Simulation summary

GGA-PBEsol run on PbSnSSe [R3m], +1.6% uniaxial strain along [1-100], other dimensions held (remark: doubtful: the cells may differ in a second way, such as a distortion that only some of them made, so their differences needn't come from the stated change; without LO-TO splitting) finished: highest-frequency Γ mode without LO–TO splitting = 221 cm⁻¹
r²SCAN run on ordered Mg₀.₅Cd₀.₅SnP₂ [I4̄] (remark: without LO-TO splitting) finished: highest-frequency Γ mode without LO–TO splitting = 363 cm⁻¹
SevenNet-l3i5 (machine-learned potential) run on Ag₅Pd [R32] (remark: without LO-TO splitting) finished: highest-frequency Γ mode without LO–TO splitting = 161 cm⁻¹
MACE-MPA-0 (machine-learned potential) run on ScMg₃AlO₆ [R3m] (remark: without LO-TO splitting) finished: highest-frequency Γ mode without LO–TO splitting = 680 cm⁻¹
HSE run on ordered CdSe₀.₂₅Te₀.₇₅ [Cmmm] (remark: without LO-TO splitting) finished: highest-frequency Γ mode without LO–TO splitting = 128 cm⁻¹
rVV10 run on Mg6TeS5 [Cm] (remark: without LO-TO splitting) finished: highest-frequency Γ mode without LO–TO splitting = 382 cm⁻¹
GGA-PBEsol run on NiAs-type magnesium selenide, -0.75% biaxial strain in the (0001) plane (remark: without LO-TO splitting) finished: highest-frequency Γ mode without LO–TO splitting = 371 cm⁻¹
r2SCAN+D3(BJ)-ATM run on Fr₂K₂OCl₂ [I4/mmm] (remark: without LO-TO splitting) finished: highest-frequency Γ mode without LO–TO splitting = 277 cm⁻¹
rev-vdW-DF2 run on rock salt lead selenide, -1% biaxial strain in the (110) plane (remark: without LO-TO splitting) finished: highest-frequency Γ mode without LO–TO splitting = 61 cm⁻¹; vs experiment: unstrained PbSe (Fm-3m): zone-centre TO phonon 5.4 meV (far-infrared reflection)
HSE run on Sr₂NbSnO₆ [I4/m] (remark: without LO-TO splitting) finished: highest-frequency Γ mode without LO–TO splitting = 600 cm⁻¹
r²SCAN run on LiMoOsAl [F-43m], +2.4% biaxial strain in the (001) plane (remark: without LO-TO splitting) finished: highest-frequency Γ mode without LO–TO splitting = 468 cm⁻¹
MACE-MPA-0 (machine-learned potential) run on Pt₂RhCu₃ [P4/mmm] (remark: without LO-TO splitting) finished: highest-frequency Γ mode without LO–TO splitting = 206 cm⁻¹
HSE run on SnGe₂ [Pnnm] (remark: without LO-TO splitting) finished: highest-frequency Γ mode without LO–TO splitting = 247 cm⁻¹
r2SCAN+D3(BJ) run on BSe [P-3m1] (remark: without LO-TO splitting) finished: highest-frequency Γ mode without LO–TO splitting = 1043 cm⁻¹
MACE-MPA-0 (machine-learned potential) run on CaPdGa₆ [P4/mmm], on the lattice of CaPdAl6 (remark: without LO-TO splitting) finished: highest-frequency Γ mode without LO–TO splitting = 216 cm⁻¹
SevenNet-l3i5 (machine-learned potential) run on RhCu [I4₁/amd] (remark: without LO-TO splitting) finished: highest-frequency Γ mode without LO–TO splitting = 191 cm⁻¹